Computed values

Crystal	Space group	Method	Remark	Result
NaSnP	R3m	r²SCAN, of the electrons alone, at long wavelengths	-	optical refractive index 2.995; birefringence 0.668
ScZr3TiSi3	P-31m	r2SCAN	the magnetic order is undecided	magnetic moment per atom 0.0 Bohr magnetons per atom
RbSnF3	R3m	r2SCAN	-	calculated electronic band gap 4.0 eV
Rh3S8	R-3	r2SCAN	-	R at 633 nm 46 %; plasmonic quality factor −ε_1/ε_2 at 633 nm 0.00; reflectance contrast between polarisations at 633 nm 10 points